Calculated properties

Cl2KTl in R3m / DFT-r2SCAN / calculated width of the largest electronic gap close to EF: 4.228 eV / calculated HOMO-LUMO gap: 4.228 eV
Fe4Ni, (10-11) slab, ≈8-Å-thick layer, film plane {733} in the underlying cubic frame, outermost Fe exchanged for Mn / GAM / calculated bandgap: 0.00 eV
Hf4InTe8 in R-3m, neutral In vacancy, 52-atom cell / DFT-r2SCAN / mean radial displacement of the defect's first coordination shell (positive outward): -0.009 Å / largest displacement of a host atom: 0.030 Å
Hf4NbC2N3 in Cm, (010) surface, 9.0 Å film / DFT-PBEsol / work function: 2.76 eV
(001) O2Pb surface in Pnma, 8.5-Å-thick slab / DFT (LDA) (remark: doubtful: it includes the strain energy of another functional's geometry) / surface energy σ: 1.45 J m-2
(100) MgO4Se surface in I-4, 10.8-Å-thick slab / N12-SX / calculated bandgap: 5.53 eV
Ag3NO3Se in R3c, Br atom occupying an O lattice site, substituted fraction x = 1/12 / DFT-r2SCAN / avg. dopant–NN distance: 2.496 Å / atomic volume change ΔΩ/Ω0: 6.243 %
(110) NiRuY2 surface in Fm-3m, 9.5-Å-thick slab / WC (remark: doubtful) / density of states within about 0.2 eV of the Fermi energy: 0.803 states/eV per atom
CaCuO2 in Cmcm, (001) surface, 3.8 Å film / DFT-HSE06 / E_vac − E_VBM: 5.09 eV
(10-11) Cu2Ir3 surface in R-3m, 4.6-Å-thick slab / r2SCAN+SOC (remark: doubtful: the cells may differ in a second way, such as a distortion that only some of them made, so their differences needn't come from the stated change) / density of states within about 0.2 eV of the Fermi energy: 1.200 states/eV per atom
GeS2SiY4 in I-4m2, Bi atom occupying a Ge lattice site, substituted fraction x = 1/4 / DFT-r2SCAN / density of states within about 0.4 eV of the Fermi energy: 0.158 states/eV per atom
Sr3CoC3N3 in P63/m, (0001) surface, 8.0 Å film / DFT-HSE06 / calculated bandgap: 0.62 eV